DFT results

NaLiSnO3 (C2, No. 5) by PBEsol (remark: doubtful: the cell and its end members may not have kept one structure) → Na2SnO3–Li2SnO3 mixing energy (C2/c endmembers as reference) 41.00 meV/atom